Formula & Space group & System & Method & Remark & Result \\
\hline
SrCuSn & P63/mmc & - & PET-MAD-S 1.6 (machine-learned potential) & - & formation energy per atom -0.4 eV/atom \\
CrCdInF$_{6}$ & P312 & same cell size and shape as MoCdInF$_{6}$ & r2SCAN & - & computed band gap 2.8 eV \\
Ba$_{2}$MgS$_{2}$Cl$_{2}$ & I4/mmm & - & SevenNet-0 (machine-learned potential) & - & formation energy per atom -2.1 eV/atom \\
InGa$_{4}$P$_{2}$Bi$_{3}$ & I$\bar{4}$m2 & - & PBEsol & without LO-TO splitting & maximum zone-center phonon frequency (no LO-TO splitting) 293 cm^-1 \\